{"compound": "La2CoSn", "space_group": "R3m", "system": "under biaxial strain of +0.8% in the (11-20) plane", "method": "DFT (r2SCAN)", "DOS near E_F (about ±0.2 eV) [states/eV per atom]": 0.906, "avg. Fermi velocity v_F [10⁵ m/s]": 2.312, "strain energy [meV per atom]": 0.503, "mean in-plane normal stress in the tension-positive convention [GPa]": 0.342}
{"compound": "ZnPbF6", "space_group": "R-3", "system": "uniaxial strain ∥ [1-100]: +3%", "method": "AM05", "lowest Γ-point phonon frequency excluding acoustic modes (imaginary reported as negative) [1/cm]": 98.11}
{"compound": "CsRbSe", "space_group": "P4/nmm", "method": "hybrid DFT (HSE06)", "formation energy per atom [eV per atom]": -1.14}
{"compound": "CaZnGa2Al", "space_group": "I-4m2", "system": "under biaxial strain of -1.5% in the (001) plane", "method": "DFT-LDA", "calculated electronic band gap [eV]": 0.00}